amorphous SiO2 with 4.1 OH per nm², reaction O-[C3H9Si]* + Hf(MeCp)2Me(OMe) → O-Hf(MeCp)2(OMe)* + [C3H9Si]Me (Hf(MeCp)2Me(OMe) = methoxo(methyl)bis(methylcyclopentadienyl)hafnium) at a full inhibitor layer of (dimethylamino)trimethylsilane (bound by SiMe3(NMe2) + H* → SiC3H9* + C2H7N; 2.8 per nm²), 1.45 nm² cell, gas at 10 Pa by transition-state theory on ωB97M-V//r²SCAN+rVV10 (remark: not checked against measurements; from a constrained structure, not a true saddle; one patch of a glass that a learned potential made; the final products' energy is unknown; the slab has a lower form; with estimated vibrations) -> log10 of the net rate per site in s⁻¹, ignoring competing reactions (150 °C) -37.5, log10 of the net rate per site in s⁻¹, ignoring competing reactions (250 °C) -31.1, log10 of the net rate per site in s⁻¹, ignoring competing reactions (350 °C) -26.7